Simulation summary

| Compound | System | Method | H-O distance (forming bond) [angstrom] | Mayer's bond order for the nascent hydrogen-oxygen bond |
|---|---|---|---|---|
| transition state of the gas-phase protolysis Pt(acac)2 + (CH3)2NNH2 → Pt(CH3N(CH3)NH)(acac) + Hacac | singlet path; Hacac: acetylacetone (enol), acac: acetylacetonate | ωB97X-D3(BJ) | 0.99 | 0.82 |